monoclinic Al2SSe2 in Cc, monoclinic, (010)-plane biaxial strain: +2%, cell clamped out of plane | DFT (LDA) | strain energy 4.483 meV per atom | mean in-plane stress σ_∥ (positive = tensile) 1.582 GPa